First-principles data

formula & space group & case & functional & result \\
\hline
TiNbSi₂As₂ & P4mm & neutral V_{Si} defect, 24-atom cell & r2SCAN & average DOS within approximately ±0.4 eV of the Fermi level 0.353 states/eV per atom \\
Ti₂MoPd & P4/mmm & Hf_{Mo} defect, 1 in 8 & PBEsol & average DOS within approximately ±0.4 eV of the Fermi level 0.781 states/eV per atom \\
Hf₂CN & I4₁/amd & - & optPBE-vdW & average DOS within approximately ±0.4 eV of the Fermi level 0.220 states/eV per atom \\
LaPt4Zn6 & P-6m2 & neutral Zn vacancy (12-fold site), 33-atom cell & PBEsol & average DOS within approximately ±0.4 eV of the Fermi level 0.369 states/eV per atom \\
ScIrCoB₂ & I-4m2 & - & OFR2 & average DOS within approximately ±0.4 eV of the Fermi level 0.463 states/eV per atom \\
Y₂Ni₃TiGe₄ & P-4m2 & - & vdW-DF2 & average DOS within approximately ±0.4 eV of the Fermi level 0.533 states/eV per atom \\
SnBi₂Sb & C2/m & - & optPBE-vdW & average DOS within approximately ±0.4 eV of the Fermi level 0.582 states/eV per atom \\
ZrNi₂Si₂ & I4/mmm & substitutional vanadium impurity at the zirconium site, 1 in 5 & HISS & average DOS within approximately ±0.4 eV of the Fermi level 0.325 states/eV per atom; spin polarization P close to the Fermi level 3.30 %; M_tot per cell 1.193 μ_B; maximum local spin moment 2.487 μ_B \\
Cs₃RbIr₂Cl₂Br₁₀ & Pmm2 & - & r2SCAN & average DOS within approximately ±0.4 eV of the Fermi level 0.535 states/eV per atom; spin polarization P close to the Fermi level -52.32 %; maximum local spin moment 0.634 μ_B; mixing enthalpy with respect to I4mm Cs₂IrClBr₅ and I4mm Rb₂IrClBr₅ -0.238 meV per atom \\
Zr₅Pb₃ & P6₃/mcm & - & LDA & average DOS within approximately ±0.4 eV of the Fermi level 0.739 states/eV per atom \\
MgSc₂Zn & P4/mmm & neutral Zn_{Sc} defect, 32-atom cell & r2SCAN & average DOS within approximately ±0.4 eV of the Fermi level 0.832 states/eV per atom \\
TaNb2Ag6 & R-3m & - & r2SCAN+D3(BJ)+SOC & average DOS within approximately ±0.4 eV of the Fermi level 0.354 states/eV per atom; mixing enthalpy with respect to P6/mmm NbAg₂ and P6/mmm TaAg₂ -0.524 meV per atom \\
Pd₃Te₂Se₂ & Cm & - & SG4 & average DOS within approximately ±0.4 eV of the Fermi level 0.511 states/eV per atom \\
Y₂Ni₄AlSi₃ & P-4m2 & neutral V_{Si} defect (4-fold site), 30-atom cell & r2SCAN+SOC & average DOS within approximately ±0.4 eV of the Fermi level 0.641 states/eV per atom \\
Y5SiSe5 & C2/m & - & PBEsol & average DOS within approximately ±0.4 eV of the Fermi level 0.202 states/eV per atom; Voigt–Reuss–Hill shear modulus 42.44 GPa; aggregate Young's modulus Y (VRH) 104.8 GPa; Poisson's ratio (Voigt–Reuss–Hill average) 0.234; polycrystalline longitudinal sound velocity 4.854 km/s; aggregate shear-wave velocity VS 2.859 km/s \\
Nb₅Te₄ & I4/m & Sn_{Nb} defect (12-fold site), 1 in 15 & PBEsol & average DOS within approximately ±0.4 eV of the Fermi level 0.648 states/eV per atom \\
body-centered cubic W & - & Pt_{W} defect, 1 in 32 & HSE06 & average DOS within approximately ±0.4 eV of the Fermi level 0.373 states/eV per atom \\
Ti2MnFe & Fm-3m & neutral Ti vacancy, 32-atom cell & PBEsol & average DOS within approximately ±0.4 eV of the Fermi level 0.943 states/eV per atom; spin polarization P close to the Fermi level -36.19 %; M_tot per cell 7.063 μ_B; maximum local spin moment 1.131 μ_B \\
BaAlP₂O₈ & P-3m1 & - & mBEEF & average DOS within approximately ±0.4 eV of the Fermi level 0.516 states/eV per atom \\
Co₃CuS₈ & R-3 & Mn_{Co} defect, 1 in 6 & PBEsol & average DOS within approximately ±0.4 eV of the Fermi level 0.518 states/eV per atom; spin polarization P close to the Fermi level 10.02 %; M_tot per cell 1.377 μ_B; maximum local spin moment 0.370 μ_B \\
CuInTe₂ & R3m & - & MS-PBEl & average DOS within approximately ±0.4 eV of the Fermi level 0.146 states/eV per atom \\
Rh₂Al₅ & P6₃/mmc & Zn_{Al} defect (next to 8 Al and 4 Rh), 1 in 20 & PBEsol & average DOS within approximately ±0.4 eV of the Fermi level 0.248 states/eV per atom \\
Ni₅GaSe₈ & I-4m2 & - & HSE03 & average DOS within approximately ±0.4 eV of the Fermi level 0.528 states/eV per atom \\
Pt₂CuAl & Pmmm & neutral V_{Pt} defect, 32-atom cell & PBEsol & average DOS within approximately ±0.4 eV of the Fermi level 0.270 states/eV per atom \\